First-principles data

Q: What does rev-vdW-DF2 give for 2H-WTe2 [P63/mmc]?
A: The volume per atom is 26 Å^3/atom.

Q: What does GGA-PBEsol give for trigonal ordered HgS₀.₅Se₀.₅ [P3m1, trigonal]?
A: The lowest q = 0 optical phonon frequency ν_opt (minus sign if imaginary) is 21.11 cm⁻¹.